LaMn$_{7}$O$_{12}$ [Im$\bar{3}$] by PBEsol+DMFT → largest lasting magnetic moment of any d shell in the paramagnetic regime 3.960 μB, maximum equal-time d-shell moment 4.038 μB